Compound & Symmetry & System & Theory & Result & expt. \\
\hline
Re$_{8}$OsPt & Pm & - & r²SCAN & D$_{calc}$ 21.32 g cm⁻³; energy relative to competing phases 36 meV/atom; atomization energy per atom 7.51 eV atom⁻¹; density of states at the Fermi energy 0.73 per eV per atom & - \\
Si2Te3 & C2 & temperature: 600, bands: hse06, carriers: electrons, doping: 19 & AMSET without the carriers' screening of phonons (r²SCAN's bands fitted to HSE06's, with spin-orbit coupling) & AMSET thermopower at n = 10¹⁹ cm⁻³ and T = 600 K -397 μV/K; maximum n-type power factor at 600 K (AMSET) 18.3 μW/(cm K²); (S²σ)_max along the best-performing axis (n-type, T = 600 K, AMSET) 36.4 μW/(cm K²); AMSET n-type PF_best/PF_worst at 600 K and the optimal doping for the best axis 12.9; maximum figure of merit zT under electron doping at 600 K using an assumed lattice thermal conductivity 0.74 & - \\
LaScPd$_{2}$Bi$_{2}$ & R3m & temperature: 300, bands: hse06, doping: 20 & Boltzmann transport with scattering in proportion to the density of states (r²SCAN's bands fitted to HSE06's, with spin-orbit coupling) & thermopower at room temperature for electron doping of 10²⁰ cm⁻³ in the DOS scattering model -180 μV/K; Seebeck coefficient α at room temperature for 10²⁰ cm⁻³ hole doping with relaxation time τ ∝ 1/DOS 34 μV/K & - \\
PbCu$_{2}$O$_{2}$ & C2/c & temperature: 300 & derived from AMSET without the carriers' screening of phonons (r²SCAN's bands fitted to HSE06's, with spin-orbit coupling), and from the phonons' Boltzmann equation (r²SCAN+U) & peak p-type ZT at 600 K with the lattice thermal conductivity scaled from 300 K 0.26 & - \\
SiAs2Te4 & R-3m & - & r²SCAN+D4 & net magnetic moment μ 0.00 μB/atom & - \\
InGaSeS & R3m & carriers: electrons, per-atom: 0.05 & r²SCAN & superconducting critical temperature T$_{c}$ with 0.05 added electrons per atom in r2SCAN 3.5 K; anisotropic T$_{c}$ at a doping of 0.05 electrons per atom (r2SCAN) 3.3 K; λ (r2SCAN, electron doping of 0.05 e/atom) 0.69; Allen-Dynes logarithmic average frequency ω$_{ln}$ for n-type doping of 0.05 carriers per atom, calculated with r2SCAN 9.8 meV & - \\
HgCd$_{2}$ZnSb$_{4}$ & Pc & - & HSE06 & theoretical E$_{g}$ 0.31 eV & - \\
KNaCl2 & R-3m & - & r²SCAN+rVV10 & bulk modulus B 25 GPa & - \\
ScZrRu$_{2}$(1 1 0) surface & Fm$\bar{3}$m & - & r²SCAN & specific surface energy 2.31 J m-2 & - \\
InPb4Bi & Amm2 & - & r²SCAN & shear modulus 9 GPa; Young modulus 25 GPa & - \\
OsTc$_{7}$N$_{4}$(0001) surface & P$\bar{3}$m1 & - & r²SCAN & specific surface energy 1.74 J m-2 & - \\
GaS (gallium(II) sulfide) & Pnma & - & r²SCAN & bulk modulus B 26 GPa & GaS (P63/mmc): bulk modulus = 37 GPa \\